Simulation summary

Task: estimate the r2SCAN+rVV10 result for a rearranged form of fluorinated wurtzite ZnO(10-10), with F, after adsorbing 6.0 HF per nm² (1.34 nm² cell) (remark: a rebuilt layer, which a real surface needn't reach; from a provisional projection).
Answer: mean ICOHP of the intact back bonds to Zn before the modification (surface O bonded to 1 H of the added atoms) -2.09 eV and mean ICOHP of the intact back bonds to Zn after the modification (surface O bonded to 1 H of the added atoms) -1.83 eV